Crystal, System, Method, Remark, Common logarithm of the desorption rate coefficient k_des in s⁻¹ at 200 °C, Common logarithm of the desorption rate coefficient k_des in s⁻¹ at 300 °C, Common logarithm of the desorption rate coefficient k_des in s⁻¹ at 400 °C
RhCl(CO)2 adsorbed on the Rh(211) surface, -, detailed balance with unit sticking on r2SCAN+rVV10//rev-vdW-DF2, "the same calculation in rev-vdW-DF2 missed its lab check on binding energies; some starts fell apart, so it may be short-lived; the slab's lower magnetic state isn't used", -34.4, -25.4, -19.1
Al/Rh-terminated RhAl(110) with adsorbed Al(CH3)3, -, detailed balance with unit sticking on rev-vdW-DF2, this method missed its lab check on binding energies, 2.9, 5.4, 7.2
BH3 adsorbed on the Ru(10-11) surface, -, detailed balance with unit sticking on rev-vdW-DF2, this method missed its lab check on binding energies, -15.3, -9.7, -5.8
Al/Sc-terminated Al3Sc(111) with adsorbed AlH2I, -, detailed balance with unit sticking on optB88-vdW//rev-vdW-DF2, "the same calculation in rev-vdW-DF2 missed its lab check on binding energies; some starts fell apart, so it may be short-lived", -2.7, 0.7, 3.0
SiF2 adsorbed on the W(110) surface, -, detailed balance with unit sticking on optB88-vdW//rev-vdW-DF2, the same calculation in rev-vdW-DF2 missed its lab check on binding energies, -8.0, -3.7, -0.7
atomic Cl adsorbed on Al-terminated θ-CuAl2(001), -, detailed balance with unit sticking on RPBE//rev-vdW-DF2, the same calculation in rev-vdW-DF2 missed its lab check on binding energies, -23.9, -17.3, -12.7
adsorbed Al(C2H5)I2 on Al-terminated Al3Ta(110), -, detailed balance with unit sticking on r2SCAN+rVV10//rev-vdW-DF2, the same calculation in rev-vdW-DF2 missed its lab check on binding energies, -6.2, -1.9, 1.0
Ir(cod)Cp adsorbed on Ir(211), "cod: 1,5-cyclooctadiene", detailed balance with unit sticking on optB88-vdW//rev-vdW-DF2, the same calculation in rev-vdW-DF2 missed its lab check on binding energies, -5.1, -1.0, 1.8